Calculated properties

We ran PET-OMat-S (machine-learned potential) on Sc₃PS₂ (space group Immm) and found that its atomic volume is 18.2 Å3/atom.
When Cu₂AuNiPt₂Fe₂ (space group P4̄m2) (SL with (m, n) = (1, 1)) is calculated with PBEsol+SOC, the total magnetic moment per atom is 0.94 Bohr magnetons per atom.
We ran r²SCAN+rVV10 on L12 Ir₃Ti (space group Pm3̄m) and found that its average DOS within approximately ±0.4 eV of the Fermi level is 0.675 states/eV per atom.
When Sn₂Co₄CuMn (space group P4/mmm) (SL with (m, n) = (1, 1)) is calculated with PBEsol+DMFT, the maximum PM-phase persistent d-shell moment is 3.143 Bohr magnetons and the highest instantaneous on-site magnetic moment of the d electrons is 3.382 Bohr magnetons.
We ran PET-OMAD-S (machine-learned potential) on Au₂W₃Ta₃ (space group R32) (SL with (m, n) = (1, 1)) and found that its bulk elastic modulus is 231 GPa.
When Au₃RhTiHf (space group P4mm) (SL with (m, n) = (1, 1)) is calculated with PET-OMat-S (machine-learned potential), the GH is 40.10 GPa, the Hill-averaged Young's modulus is 111.0 GPa, the stiffness matrix element C11 is 178.8 GPa, the stiffness matrix element C12 is 170.6 GPa, the stiffness matrix element C13 is 118.6 GPa and the stiffness matrix element C33 is 258.1 GPa.
As measured, Y2O3 (Ia-3) has a refractive index of 1.92 (at 589 nm). We ran G0W0+BSE on A-type Y2O3 (space group P-3m1) and found that its binding energy of the first direct exciton is 0.680 eV, its excitation energy of the lowest-lying bright excitonic state is 6.311 eV and its refractive index at λ = 589 nm from the Bethe–Salpeter equation is 2.012.
When Zr₂SrBaAs₄ (space group P6̄m2) (SL with (m, n) = (1, 1)) is calculated with PBEsol, the atomic volume is 24.9 Å3/atom.
We ran MS-PBEl on Ga₂RuNiSc₂ (space group Pmma) (SL with (m, n) = (1, 1)) and found that its average DOS within approximately ±0.4 eV of the Fermi level is 0.739 states/eV per atom.
When NiSrS₃ (space group P6₃/mmc) is calculated with PBEsol, the formation energy is -0.92 eV per atom.
We ran RPA@r²SCAN on MoP (space group P63/mmc) and found that its formation energy is -0.62 eV per atom.
When V₂Co₂Se₃S₃ (space group Pm) (SL with (m, n) = (1, 1)) is calculated with MACE-MPA-0 (machine-learned potential), the atomic volume is 16.9 Å3/atom.
When CoMn₃ (space group Pmmn) is calculated with HSE06, the average DOS within approximately ±0.4 eV of the Fermi level is 0.723 states/eV per atom.
We ran r²SCAN+rVV10 on CoPt₂W (space group Ama2) and found that its average DOS within approximately ±0.4 eV of the Fermi level is 0.650 states/eV per atom, its DOS spin polarization near EF is 5.95 % and its largest local spin magnetic moment μ_spin is 1.647 Bohr magnetons.
When Cu₆PdLi (space group P4/nmm) (SL with (m, n) = (2, 2)) is calculated with r2SCAN, the formation energy is -0.05 eV per atom.
We ran r2SCAN on K₆OSeS (space group P3m1) (SL with (m, n) = (1, 1)) (remark: doubtful) and found that its harmonic average of the effective mass of holes over crystal directions is 1.830 m₀.
We ran rSCAN on a sheet of SnGeTe2 (two layers, turned 180°, Sn over Ge) (remark: doubtful) and found that its vacuum work function is 4.88 eV.
We ran r2SCAN on SnInCu₆ (space group P3̄m1) (SL with (m, n) = (2, 2)) and found that its crystallographic density Dx is 9.124 g cm⁻³, its average nearest-neighbor distance is 2.602 Å, its a-axis length is 5.496 Å, its length of lattice vector c is 8.555 Å, its mean Sn–neighbor distance (12 nearest neighbors) is 2.738 Å and its mean In–neighbor distance (12 nearest neighbors) is 2.739 Å.
When CdZn2SeTe2 (space group C222) is calculated with r2SCAN, the formation energy is -0.47 eV per atom.
We ran EV93 on ZnMgSrBaN (space group Pmmm) (SL with (m, n) = (1, 1)) and found that its average DOS within approximately ±0.4 eV of the Fermi level is 0.665 states/eV per atom.
When LuLaBaO₂ (space group P4/mmm) (SL with (m, n) = (1, 1)) is calculated with SCAN, the average DOS within approximately ±0.4 eV of the Fermi level is 0.667 states/eV per atom.
We ran mBEEF on BiSc₂Sb (space group P3m1) (SL with (m, n) = (2, 2)) (remark: doubtful: it includes the strain energy of another functional's geometry) and found that its formation energy is -0.90 eV per atom.
We ran r2SCAN on Ru3P2 (space group P-3m1) and found that its atomic volume is 13.8 Å3/atom.
When CoTa (space group Pm3̄m) is calculated with RPA@PBEsol (remark: not the ground state; doubtful: it includes the strain energy of another functional's geometry), the formation energy is -0.10 eV per atom.
We ran PBE0 on InScAg₂S₄ (space group I4̄) (SL with (m, n) = (1, 1)) and found that its theoretical electronic band gap is 3.33 eV.
We ran PET-OMat-S (machine-learned potential) on AgAuAl2S4 (space group P3m1) (1 + 1 superlattice) and found that its formation energy is -0.62 eV per atom.
We ran PBEsol on Al₂IrCoBe₈ (space group P4̄m2) (SL with (m, n) = (1, 1)) and found that its formation energy is -0.46 eV per atom.
We ran MACE-MPA-0 (machine-learned potential) on RuCo₂Cr (space group I4̄m2) and found that its stiffness matrix element C44 is 146.3 GPa, its Γ-point frequency of the computational cell's topmost phonon branch is 222.0 1/cm, its polycrystalline Poisson's ratio ν (Hill average) is 0.268, its longitudinal sound velocity vl (polycrystalline) is 6.351 km s⁻¹, its polycrystalline shear wave velocity is 3.574 km s⁻¹ and its Debye temperature from elastic constants is 521.1 K.
We ran r2SCAN on Ti₄CO₂N (space group P4/mmm) (SL with (m, n) = (2, 2)) and found that its formation energy is -2.09 eV per atom.
When FeMn₂Ge (space group F4̄3m) is calculated with MACE-MPA-0 (machine-learned potential), the GH is 70.44 GPa, the Hill-averaged Young's modulus is 180.5 GPa, the stiffness matrix element C11 is 178.6 GPa, the stiffness matrix element C12 is 117.3 GPa, the stiffness matrix element C44 is 121.7 GPa and the Γ-point frequency of the computational cell's topmost phonon branch is 224.6 1/cm.
We ran OFR2 on FeTa₃ (space group Cmcm) and found that its average DOS within approximately ±0.4 eV of the Fermi level is 0.795 states/eV per atom.
We ran LDA on CrC (space group P6₃/mmc) and found that its theoretical electronic band gap is 0.00 eV.